formula	symmetry	case	theory	remark	result
monoclinic ZrO2	-	nearest-neighbor Ta_Zr–O_i pair, charge 0, spin 1/2, about C1 symmetry, nucleus: O with 3 Zr at 2.06 to 2.12 Å, 4.4 Å from the atom with the most spin	PBEsol on HSE06 geometries	this charge is never the stable one	isotropic ¹⁷O hyperfine coupling a -5.34 MHz; axial ¹⁷O hyperfine coupling b (A∥ = a + 2b) -4.27 MHz; quadrupole coupling eQVzz/h of ¹⁷O -0.61 MHz; net spin on the atom (in its Voronoi cell) 0.026 electrons
α-Al2O3	R-3c	Ir on Al's site, charge +2, spin 1, about C1 symmetry, nucleus: O with 3 Al at 1.88 to 2.04 Å and 1 Ir at 1.95 Å, 1.95 Å from the atom with the most spin	DD-PBE0 on HSE06 geometries	-	isotropic ¹⁷O hyperfine coupling a -4.37 MHz; axial ¹⁷O hyperfine coupling b (A∥ = a + 2b) -7.20 MHz; net spin on the atom (in its Voronoi cell) 0.075 electrons
HfO2	Pca21	F on O's site next to Mg on Hf's site, charge 0, spin 1/2, on the O site with 3 Hf at a mean 2.10 Å, about C1 symmetry, nucleus: O with 3 Hf at 2.05 to 2.14 Å, 2.76 Å from the atom with the most spin	PBEsol on HSE06 geometries	this charge is never the stable one; the electron may be partly the host's own	isotropic ¹⁷O hyperfine coupling a -3.94 MHz; axial ¹⁷O hyperfine coupling b (A∥ = a + 2b) -4.64 MHz; quadrupole coupling eQVzz/h of ¹⁷O 2.01 MHz; net spin on the atom (in its Voronoi cell) 0.027 electrons
MgO	Fm-3m	N on O's site next to Na on Mg's site, charge +3, spin 1/2, about C1 symmetry, nucleus: O with 6 Mg at 1.89 to 2.22 Å, 2.98 Å from the atom with the most spin	HSE06 hybrid DFT	-	isotropic ¹⁷O hyperfine coupling a -0.76 MHz; axial ¹⁷O hyperfine coupling b (A∥ = a + 2b) -1.35 MHz; quadrupole coupling eQVzz/h of ¹⁷O 0.42 MHz; field-gradient asymmetry η 0.58; net spin on the atom (in its Voronoi cell) 0.006 electrons; net p spin on the atom (in its PAW sphere) 0.005 electrons